First-principles data

Q: What does rev-vdW-DF2 give for the band of the umbrella of SiH3 bonded to Si (2 modes per cell) at the reacting site after the step Si2H6(g) → SiH3* + SiH3* (at the two atoms of one dimer (bare Si and bare Si)) on otherwise H-covered Si0.75Ge0.25(001)-2×1 (2.4 nm² cell) (remark: not checked against measurements; the product may have lower forms)?
A: The out-of-plane IR intensity per cell is 190 km/mol.

Task: estimate the DD-r2SCAN result for O on As's site next to a vacancy of Al in zinc-blende AlAs (F-43m) (in its lowest form at each charge) (remark: the spin is unsure; not checked against measurements).
Answer: (0/−) acceptor level above the valence band 0.81 eV, pressure coefficient of ε(0/-1) − EV -11 meV/GPa and pressure coefficient of the depth of the (0/-1) charge transition level below the conduction band edge -7 meV/GPa

Task: estimate the HSE06 on r2SCAN geometries result for an O atom (bonded to 3 In and 1 Ga; 3.44 Å from the defect) at an O vacancy (charge +2; the missing O was bonded to 3 In and 1 Ga; nearest metals In at 1.9 Å, In at 2.2 Å, Ga at 2.4 Å, In at 2.6 Å and In at 3.3 Å) in amorphous In-Ga oxide (In:Ga = 3:1) (remark: such values missed their lab check; a learned potential made the glass).
Answer: ¹⁷O QCC (C_Q) 2.69 MHz

Task: estimate the ωB97M-V with measured sublimation enthalpies result for the net reaction MoI4(gas) + 4 BH3(gas) → Mo(solid) + 4 BH2I(gas) + 2 H2(gas) (remark: this method missed its lab check).
Answer: enthalpy of reaction at 298 K -2.75 eV

Task: estimate the r2SCAN result for an Au-on-Al substitution (Au_Al) in luzonite Ga0.75Al0.25As (ordered alloy) (remark: this charge state isn't settled).
Answer: Bader charge of the Au atom in charge state 0 -0.24 e

Q: What does RPBE + transition-state theory with a kT/h prefactor give for an O vacancy near the interface of SiO2 on a Si0.75Ge0.25(001) layer strained to the Si lattice (5.7 Å into the amorphous SiO2 from interface 1, total charge 0, reaction: Si-Si + NH3 → Si-NH2 + H-Si) (remark: one path at one site in one model; an end point may not be fully relaxed; may include a change elsewhere in the stack; not checked against measurements)?
A: The log10(kf/s⁻¹) with zero-point energy correction at 125 °C is -10.2, the log10(kf/s⁻¹) with zero-point energy correction at 400 °C is -0.5, the base-10 logarithm of the reverse rate constant (s⁻¹) including zero-point energy at 125 °C is -14.1 and the base-10 logarithm of the reverse rate constant (s⁻¹) including zero-point energy at 400 °C is -2.8.

Task: estimate the r2SCAN+rVV10 result for wurtzite GaN alloyed with Mg and Zr at 8.33% and 8.33% of the cation sites, respectively (film orientation (0001), biaxial strain 0%, one Ga40Mg4Zr4N48 SQS, switching path: uniform, via layered hexagonal).
Answer: saddle-point volume per cation site 22.50 Å3, c/a ratio at the transition state 1.539 and theoretical Eg (at the transition state) 2.1 eV

Q: What does r2SCAN molecular dynamics give for the recoil ejection of HfS from the surface of HfO2(-111) (monoclinic phase), bare surface modified by O → S exchange at 3.1 nm⁻² (Hf at z_top − 1.48 Å (z_top = highest atom), HfS kicked as one unit along the outward normal with its shared ligands, bonded to the surface via 4 Hf-O, 1 Hf-S and 1 S-Hf, A = 1.31 nm², T = 0 K) (remark: not checked against measurements; may be off, as the trajectory didn't conserve energy well)?
A: The estimated outward kinetic energy of the ejected HfS2 after a recoil of 17.27 eV is 0.12 eV.

Task: estimate the HSE06 result for an In atom (bonded to 6 O at 2.11 to 2.48 Å; 3.6 Å from the defect's centre; 0.3 Å into the amorphous InGaZnO4 from the interface) at an O vacancy with added H (charge +3; 0.6 Å into the amorphous InGaZnO4 from the interface) in a stack of a-SiO2/a-InGaZnO4 stack (model 2) (remark: one small model of the interface; includes a wider rearrangement of the stack; atoms move off their sites; the passivant doesn't stay bonded at the defect).
Answer: IAO partial charge on In in the ground state 1.24 e

Task: estimate the RPBE ΔSCF on r2SCAN+rVV10 geometries result for a C atom (bonded to H and 2 C, and to O of the surface) of intact adsorbed CpH on Ir(111)-(2×2) with 0.25 ML of O in fcc sites (adsorbate coverage of 0.98 per nm²) (remark: not checked against measurements; a bond of the surface opens).
Answer: core-level C 1s binding-energy shift (relative to C bonded to H and 2 C in gaseous CpH, 1.35 and 1.50 Å from its heavy neighbours, after adding the adsorbate-free surface's work function) 0.88 eV

Task: estimate the PBEsol result for vacancy-assisted diffusion of substitutional Mg on Zn sites in cubic ZnS (path: the lowest for long-range travel, charge -2) (remark: a rival form or path lies close; not checked against measurements).
Answer: minimum eigenvalue of ΔPij = Pij(saddle) − ⟨Pij(ground state)⟩, averaged over orientations, P being the elastic dipole tensor (positive for expansion) -5.4 eV, middle eigenvalue of ΔP = P_saddle − ⟨P_ground state⟩, with ⟨ ⟩ the average over orientations (positive for lattice expansion) -1.2 eV and largest eigenvalue of ΔPij = Pij(saddle) − ⟨Pij(ground state)⟩ averaged over orientations (positive for lattice expansion) 2.2 eV

Task: estimate the r2SCAN+rVV10 result for a surface Ru atom (bonded to H, 6 Al and 4 Ru; level with the adsorbate-free surface's top heavy atom) beside intact adsorbed (2,4-dimethylpentadienyl)(ethylcyclopentadienyl)ruthenium on RuAl(110) (clean surface) (adsorbate coverage of 1.00 per nm²) (remark: partly dissociated, with a bond stretched by over 18%).
Answer: Ru–H bond length 2.07 Å, min. Ru-Al bond distance 2.50 Å, maximum Ru–Al bond length 2.61 Å, minimum Ru–Ru bond length 2.94 Å and upper end of the Ru–Ru bond-length range 3.01 Å

Task: estimate the LAK on r2SCAN geometries result for an O atom (bonded to 2 In and 2 Ga at 1.99 to 2.23 Å) in In-Ga-O in the amorphous phase (In:Ga at. ratio 1:1) (defect-free quenched configuration #7) (remark: such values missed their lab check; a learned potential made the glass).
Answer: ¹⁷O QCC (C_Q) 1.77 MHz

Q: What does optB88-vdW//rev-vdW-DF2 give for the elementary step CF3CCHC(CF2)O* → CF2CCHC(CF2)O* + F* on the Al/Cu-terminated θ-CuAl2(101) surface (remark: not checked against measurements)?
A: The reaction energy at infinite separation of the adsorbed species is -1.29 eV.

Q: What does r2SCAN with semicore states give for an O atom (bonded to 1 In, 1 Ga and 2 Zn at 1.94 to 2.19 Å) in amorphous In-Ga-Zn oxide (In:Ga:Zn = 1:3:2) (defect-free, quenched sample 6) (remark: such values missed their lab check; a learned potential made the glass)?
A: The ¹⁷O QCC (C_Q) is 1.71 MHz.

Task: estimate the LDA result for monoclinic (P21/c) ZrO2 with Al on 3.12% of cation sites and Cl on 1.56% of anion sites (0 GPa, Zr31AlO63Cl quasirandom supercell, single configuration) (remark: not checked against measurements).
Answer: smallest of the three pseudocubic lattice parameters 5.093 Å, intermediate edge length of the pseudocubic cell 5.174 Å and length of the longest pseudocubic cell edge 5.261 Å

Task: estimate the r2SCAN + Kubo-Greenwood on PBEsol geometries result for non-crystalline Ti36Si54C10 (static configuration from a melt quench) (remark: this method missed its lab check on glasses; glasses richer in Si come out far too low; some light atoms bonded to each other; a learned potential made the glass).
Answer: residual electrical resistivity ρ_res 187 μΩ·cm

Q: What does PW6B95-D3(BJ)//ωB97X-D3(BJ) give for the product complex of the gas-phase abstraction Ru(Me-amd)2(CO)2 + OH → Ru(CH3NC(CH2)NCH3)(Me-amd)(CO)2 + H2O (doublet; Me-amd: N,N'-dimethylacetamidinate) (remark: not checked against measurements)?
A: The enthalpy relative to the separated reactants at 298 K is -114.5 kJ/mol.

Task: estimate the TASK on r2SCAN geometries result for SiGe (F-43m) with Be on 1.56% of the Ge sites (3.7×10²⁰ cm⁻³) (ordered alloy, periodic array of neutral dopants, at the undoped r2SCAN lattice, no spin-orbit coupling) (remark: not checked against measurements).
Answer: free-hole-to-acceptor ratio p/NA 2

Q: What does HSE06 ΔSCF on r2SCAN+rVV10 geometries give for a Cl atom (bonded to Si of the surface; Cl-surface Si 2.11 Å) of reacted Cl2 (split into 2 × Cl (on Si)) on Cl-terminated Si0.5Ge0.5(100)-(2×1) (one Cl per dimer atom) (adsorbate coverage of 0.82 per nm²) (remark: one random arrangement of the alloy; other products may be lower)?
A: The BE(Cl 2p3/2) relative to E_vac of the surface prior to adsorption (single-line experimental calibration) is 204.73 eV.

Q: What does HSE06 give for Li on Al's site in GaAl7N8 (Cm) (an ordered alloy, on the 2a site with 4 N neighbours at a mean 1.90 Å) (remark: a lower state may be missing)?
A: The emission FWHM at 300 K for electron capture in charge state -1 is 0.61 eV.

Q: What does PBEsol on HSE06 geometries give for the N–H complex (N_As–H_i) in cubic GaAs (charge 0, spin 1/2, about C3v symmetry, nucleus: As with 4 Ga at 2.45 Å, 6.08 Å from the atom with the most spin, mean of 3 alike)?
A: The ⁷⁵As nuclear quadrupole coupling constant is -2.87 MHz and the N↑ − N↓ in the atom's Voronoi cell is 0.020 electrons.

Q: What does HISS give for C on O's site with added H near the interface of amorphous Al2O3 on amorphous InGa3Zn2O8 (5.9 Å into the amorphous InGa3Zn2O8 from interface 1) (remark: one site in one model; shallow levels aren't counted; the passivant doesn't stay bonded at the defect; includes a wider rearrangement of the stack; its depth differs with its charge)?
A: The most stable defect charge state with the Fermi energy at the amorphous InGa3Zn2O8 valence-band edge is 7 e and the stable charge state at the CBM of amorphous InGa3Zn2O8 is 1 e.

Q: What does r2SCAN+rVV10 give for a short-circuited capacitor of tetragonal P4mm BaTiO3(001) with VN(001) electrodes (16 cation planes thick, ending in TiO2 below and BaO above, rock-salt VN strained to fit the film, abrupt single-domain model, polarized toward the top interface, at the interface that the polarization points toward) (remark: not checked against measurements)?
A: The interfacial Ba–V contact density (Ba in the film, V in the electrode) is 31.8 per nm², the min. contact length (film Ba to electrode V) is 3.21 Å, the average Ba(film)–V(electrode) bond length is 4.01 Å, the interfacial Ba–N contact density (Ba in the film, N in the electrode) is 25.4 per nm², the min. contact length (film Ba to electrode N) is 3.41 Å and the mean contact distance d(Ba_film–N_electrode) is 3.42 Å.